When PtRh6W [C2/m, monoclinic] is calculated with r2SCAN meta-GGA, the field gradient Vzz (W) is 2.40 ×10²¹ V/m², the field gradient Vzz (Pt) is -1.52 ×10²¹ V/m² and the field gradient's asymmetry (Pt) is 0.88.
We ran r2SCAN meta-GGA on H6Sr2Tc [Fm-3m, cubic] and found that its field gradient Vzz (Sr) is 2.41 ×10²¹ V/m², its field gradient's asymmetry (Sr) is 0.00, its quadrupole coupling size (Sr) is 17.8 MHz, its highest NQR line (Sr) is 2.97 MHz, its field gradient Vzz (Tc) is 14.7 ×10²¹ V/m² and its field gradient's asymmetry (Tc) is 0.00.
When NNiSr [P4/mmm, tetragonal] is calculated with r2SCAN meta-GGA, the field gradient Vzz (Sr) is 15.6 ×10²¹ V/m², the field gradient's asymmetry (Sr) is 0.00, the quadrupole coupling size (Sr) is 115 MHz, the highest NQR line (Sr) is 19.2 MHz, the field gradient Vzz (Ni) is -2.52 ×10²¹ V/m² and the field gradient's asymmetry (Ni) is 0.00.
We ran r2SCAN meta-GGA on Ag8Au2Zn [C2/m, monoclinic] and found that its field gradient Vzz (Au) is -1.95 ×10²¹ V/m², its field gradient's asymmetry (Au) is 0.89, its quadrupole coupling size (Au) is 25.8 MHz and its highest NQR line (Au) is 14.5 MHz.
When CuGa2Ir2ZnZr3 [Amm2, orthorhombic] is calculated with r2SCAN meta-GGA, the field gradient Vzz (Ir) is 41.2 ×10²¹ V/m², the field gradient's asymmetry (Ir) is 0.11, the quadrupole coupling size (Ir) is 813 MHz and the highest NQR line (Ir) is 408 MHz.
When Au2CaGa4Pt [R-3m, rhombohedral] is calculated with r2SCAN meta-GGA, the field gradient Vzz (Pt) is -3.63 ×10²¹ V/m² and the field gradient's asymmetry (Pt) is 0.00.
When Sr2AuIn2 [C2/m] is calculated with r2SCAN meta-GGA, the field gradient Vzz (Au) is 17.3 ×10²¹ V/m², the field gradient's asymmetry (Au) is 0.33, the quadrupole coupling size (Au) is 229 MHz and the highest NQR line (Au) is 116 MHz.
When Ir2SrZn [R-3m, rhombohedral] is calculated with r2SCAN meta-GGA, the field gradient Vzz (Ir) is 12.5 ×10²¹ V/m² and the field gradient's asymmetry (Ir) is 0.00.
When Pd6PtSn12 [R-3, rhombohedral] is calculated with r2SCAN meta-GGA, the field gradient Vzz (Pt) is 3.36 ×10²¹ V/m² and the field gradient's asymmetry (Pt) is 0.00.
We ran r2SCAN meta-GGA on IrRu3 [Pmmn, orthorhombic] and found that its field gradient Vzz (Ir) is -1.98 ×10²¹ V/m², its field gradient's asymmetry (Ir) is 0.15, its quadrupole coupling size (Ir) is 39.0 MHz and its highest NQR line (Ir) is 19.6 MHz.
When Sr4Cu3Au [Pmm2] is calculated with r2SCAN meta-GGA, the field gradient Vzz (Au) is 15.6 ×10²¹ V/m², the field gradient's asymmetry (Au) is 0.59, the quadrupole coupling size (Au) is 206 MHz and the highest NQR line (Au) is 109 MHz.
When Y3Cu4Au2 [C2/m] is calculated with r2SCAN meta-GGA, the field gradient Vzz (Au) is 31.1 ×10²¹ V/m², the field gradient's asymmetry (Au) is 0.20, the quadrupole coupling size (Au) is 412 MHz and the highest NQR line (Au) is 207 MHz.
We ran r2SCAN meta-GGA on Ag2La2Zn [C2/m, monoclinic] and found that its field gradient Vzz (Zn) is 4.24 ×10²¹ V/m², its field gradient's asymmetry (Zn) is 0.32, its quadrupole coupling size (Zn) is 12.5 MHz and its highest NQR line (Zn) is 3.68 MHz.
When CoIr6Pt [C2/m, monoclinic] is calculated with r2SCAN meta-GGA, the field gradient Vzz (Pt) is -3.31 ×10²¹ V/m² and the field gradient's asymmetry (Pt) is 0.22.
When Au2F8Ra [I-4, tetragonal] is calculated with r2SCAN meta-GGA, the field gradient Vzz (Au) is -16.1 ×10²¹ V/m², the field gradient's asymmetry (Au) is 0.16, the quadrupole coupling size (Au) is 212 MHz and the highest NQR line (Au) is 107 MHz.
When AuBaLaS3 [Pnma, orthorhombic] is calculated with r2SCAN+rVV10, the field gradient Vzz (Au) is 47.4 ×10²¹ V/m², the field gradient's asymmetry (Au) is 0.15, the quadrupole coupling size (Au) is 627 MHz and the highest NQR line (Au) is 315 MHz.
When EuHgPt4 [F-43m, cubic] is calculated with r2SCAN meta-GGA, the field gradient Vzz (Pt) is -21.4 ×10²¹ V/m² and the field gradient's asymmetry (Pt) is 0.01.
We ran r2SCAN+U on SrCuHg2F8 [P-1] and found that its field gradient Vzz (Hg) is -8.34 ×10²¹ V/m², its field gradient's asymmetry (Hg) is 0.49, its quadrupole coupling size (Hg) is 78.1 MHz and its highest NQR line (Hg) is 40.6 MHz.
When AuHfZn2 [Cmcm, orthorhombic] is calculated with r2SCAN meta-GGA, the field gradient Vzz (Hf) is -7.87 ×10²¹ V/m², the quadrupole coupling size (Hf) is 642 MHz, the highest NQR line (Hf) is 126 MHz, the field gradient Vzz (Au) is 13.1 ×10²¹ V/m² and the field gradient's asymmetry (Au) is 0.75.
We ran r2SCAN meta-GGA on Cu4PdPt4 [I4/mmm, tetragonal] and found that its field gradient Vzz (Pt) is 4.89 ×10²¹ V/m² and its field gradient's asymmetry (Pt) is 0.15.
We ran r2SCAN meta-GGA on IrO6PtRb [P312, trigonal] and found that its field gradient Vzz (Ir) is -43.4 ×10²¹ V/m² and its field gradient's asymmetry (Ir) is 0.00.
We ran r2SCAN meta-GGA on Al4Ga2LaPt [P4/mmm, tetragonal] and found that its field gradient Vzz (Pt) is 11.0 ×10²¹ V/m² and its field gradient's asymmetry (Pt) is 0.00.
We ran r2SCAN meta-GGA on AuLi4Tl3 [P4/mmm, tetragonal] and found that its field gradient Vzz (Au) is -5.95 ×10²¹ V/m², its field gradient's asymmetry (Au) is 0.00, its quadrupole coupling size (Au) is 78.7 MHz and its highest NQR line (Au) is 39.3 MHz.
We ran r2SCAN meta-GGA on AuC2SiV4 [P-6m2, hexagonal] and found that its field gradient Vzz (C) is 0.04 ×10²¹ V/m².